Simulation summary

Crystal; Case; Functional; Remark; Calculated electronic band gap [eV]
a bilayer of PtSSe (Se-Pt-S from the bottom) on PtSe2 in AbC AcB stacking; sites lettered from the bottom, anions in capitals, strained to a common lattice; HSE06 on r²SCAN+rVV10 geometries; not checked against measurements; 1.45
8-formula-unit perovskite SrZrO3 cell containing 1 Bi and 1 Na in place of Sr atoms; lowest arrangement found, stress-free, space group P1; HSE06 on r²SCAN+rVV10 geometries; "not checked against measurements; functionals give different space groups"; 4.98